IrRh₂Sn(100) (I4/mmm, tetragonal) (5.9 Å thick) was studied in r²SCAN, where its vacuum work function equals 4.87 eV. The (010) surface of W5Mo (Cmmm) (6.7 Å film) was studied in r²SCAN, where its vacuum work function equals 4.91 eV. Within vdW-DF2, the (100) surface of cuprostibite (Cu₂Sb) (5.9 Å thick) is found to have a vacuum work function of 4.54 eV. Within PBE, a (010) film of InSb (about 9 Å thick, with P for the outermost Sb) is found to have a vacuum work function of 4.29 eV. Within PBE, CrTaO₄(010) (Cmmm, orthorhombic) (13.1 Å thick) is found to have a vacuum work function of 5.19 eV. A 2D form of HfSnS₂Se₂ (Pm, monoclinic) (1-layer-thick film) was studied in PBE+D3(BJ) (remark: doubtful), where its vacuum work function equals 6.03 eV. Within PBE, NbMnGe₄(100) (C2/m, monoclinic) (4.2 Å thick) is found to have a vacuum work function of 4.55 eV. Cl substituting for Se (site 1 of 4) in a sheet of Hf3TiSe8 (1 in 24) was studied in PBEsol, where its vacuum work function equals 5.11 eV. Within LDA, the (001) surface of ReSTe (F-43m) (15.0 Å film) is found to have a vacuum work function of 4.85 eV. rock-salt TiN(001) (8.4 Å thick) was studied in r²SCAN, where its vacuum work function equals 2.61 eV. Experiment gives TiN (Fm-3m) a work function of 4.7 eV. The (010) surface of RhCo2 (Immm) (3.6 Å film) was studied in PBE, where its vacuum work function equals 4.56 eV. The (001) surface of FeSi-type RuSi (P213) (7.1 Å film) was studied in r2SCAN+D3(BJ)-ATM, where its vacuum work function equals 4.64 eV.